Calculated properties

We ran r2SCAN+D3(BJ)-ATM on the neutral yttrium vacancy in pyrochlore yttrium zirconate (44-atom simulation cell) and found that its net spin magnetisation per cell is 3 Bohr magnetons and its maximum local spin moment is 0.210 Bohr magnetons.